DFT results

Q: What does MACE-MPA-0+D3(BJ) (machine-learned potential) give for Ag2SiO3 (P2_12_12_1) (under uniaxial strain of +1.6% in the [010] direction, other dimensions fixed)?
A: The E_strained − E_unstrained is 0.977 meV per atom and the uniaxial stress σ (positive in tension) is 1.429 GPa.

Task: estimate the GGA-PBEsol result for In4Se3 (Pnnm) ([010], [001] shear strain component = +1.8%).
Answer: E_strained − E_unstrained 0.804 meV per atom and σ_shear 0.530 GPa

Q: What does HSE give for CdSe (P4_2/mnm) (under biaxial strain of +3% in the (100) plane) (remark: doubtful: two programs disagree under PBEsol)?
A: The E_strained − E_unstrained is 8.701 meV per atom.

Task: estimate the r²SCAN result for AuCu (Pm-3m) (under biaxial strain of -2.4% in the (001) plane) (remark: doubtful: the k-mesh, or the interpolation on it, may be too coarse).
Answer: E_strained − E_unstrained -4.666 meV per atom

Task: estimate the BEEF-vdW result for GaAlBi2 (Pmm2) (under biaxial strain of -1.5% in the (001) plane) (remark: doubtful).
Answer: E_strained − E_unstrained 2.805 meV per atom

Task: estimate the HSE result for Fe3B (I-42m) (under biaxial strain of -3.6% in the (100) plane) (remark: doubtful).
Answer: E_strained − E_unstrained 19.11 meV per atom and average in-plane stress (tensile positive) -9.176 GPa

Q: What does EAM (force field) give for TaCo2Al (Fm-3m) (-1% biaxial strain in the (001) plane)?
A: The E_strained − E_unstrained is -0.384 meV per atom and the average in-plane stress (tensile positive) is 0.601 GPa.

Q: What does CHGNet 0.3.0 (machine-learned potential) give for Pt2CoRu5Al8 (I4/mmm) (-2% biaxial strain in the (100) plane)?
A: The E_strained − E_unstrained is 7.703 meV per atom and the average in-plane stress (tensile positive) is -4.755 GPa.

Task: estimate the GGA-PBEsol result for Zr4N2O5 (I4cm) (under biaxial strain of -2% in the (110) plane).
Answer: E_strained − E_unstrained 12.00 meV per atom and average in-plane stress (tensile positive) -8.337 GPa

Q: What does MACE-MPA-0 (machine-learned potential) give for YScSe (P4/nmm) (-1.6% biaxial strain in the (001) plane)?
A: The E_strained − E_unstrained is 5.696 meV per atom and the average in-plane stress (tensile positive) is -2.634 GPa.

Q: What does SCAN give for a sheet of SnS2 (in-plane εxx = εyy = +2%)?
A: The E_strained − E_unstrained is 8.948 meV per atom and the average in-plane stress (tensile positive) is 1.815 N/m.

Q: What does rVV10 give for Hf2TaS5Te (P3m1) (+1.6% biaxial strain in the (0001) plane) (remark: doubtful)?
A: The E_strained − E_unstrained is 5.470 meV per atom.

Q: What does DFT-LDA give for WFe2Ni (P4/mmm) (under biaxial strain of -0.8% in the (001) plane) (remark: doubtful)?
A: The E_strained − E_unstrained is 1.865 meV per atom and the average in-plane stress (tensile positive) is -3.375 GPa.

Task: estimate the rigid-ion Morse (force field) result for Gd2Sn2O7 (Fd-3m) (+3.6% shear strain between [110] and [001]).
Answer: E_strained − E_unstrained 4.684 meV per atom and σ_shear 3.102 GPa

Task: estimate the PET-OMAD-S (machine-learned potential) result for La3Pt3Bi4 (I-43d) (under biaxial strain of +2% in the (001) plane).
Answer: E_strained − E_unstrained 6.416 meV per atom and average in-plane stress (tensile positive) 1.935 GPa

Q: What does HSE give for In2AgAu3Sn3 (P3m1) ([11-20], [0001] shear strain component = +2.25%)?
A: The E_strained − E_unstrained is 0.439 meV per atom and the σ_shear is 0.341 GPa.

Q: What does PET-OMat-S (machine-learned potential) give for Pd12AuSn3 (P4/mmm) (+1% uniaxial strain along [001])?
A: The E_strained − E_unstrained is 0.413 meV per atom and the uniaxial stress σ (positive in tension) is 0.816 GPa.

Q: What does MACE-MPA-0 (machine-learned potential) give for MoWCo4Ni2 (Cmmm) ((010)-plane biaxial strain: +2.4%, cell clamped out of plane)?
A: The E_strained − E_unstrained is 23.12 meV per atom and the average in-plane stress (tensile positive) is 11.93 GPa.

Task: estimate the r²SCAN result for Sc5Pt4Sn (P4/mmm) (uniaxial strain ∥ [100]: +2.4%) (remark: doubtful: the k-mesh, or the interpolation on it, may be too coarse).
Answer: E_strained − E_unstrained 0.958 meV per atom and uniaxial stress σ (positive in tension) 0.538 GPa

Task: estimate the EAM (force field) result for Ti2CuAl (Pmmm) (-1.5% biaxial strain in the (001) plane) (remark: doubtful: it relaxed to a cell whose proportions differ from the given one's by over 8%).
Answer: E_strained − E_unstrained 2.883 meV per atom and average in-plane stress (tensile positive) -1.859 GPa

Q: What does r²SCAN give for AgHF2 (P6_3/mmc) (under biaxial strain of +0.8% in the (0001) plane)?
A: The E_strained − E_unstrained is 0.096 meV per atom and the average in-plane stress (tensile positive) is 0.143 GPa.

Task: estimate the SevenNet-0 (machine-learned potential) result for PdSn3 (Cmce) ((001)-plane biaxial strain: +1%, cell clamped out of plane).
Answer: E_strained − E_unstrained 1.549 meV per atom and average in-plane stress (tensile positive) 1.024 GPa

Q: What does r²SCAN+D4 give for Al4CO4 (Cmc21) (+1.5% uniaxial strain along [001])?
A: The E_strained − E_unstrained is 1.278 meV per atom and the uniaxial stress σ (positive in tension) is 2.514 GPa.

Task: estimate the r²SCAN result for In5AlAs4Sb2 (Pmm2) ([010], [100] shear strain component = +1.8%).
Answer: E_strained − E_unstrained 0.570 meV per atom and σ_shear 0.343 GPa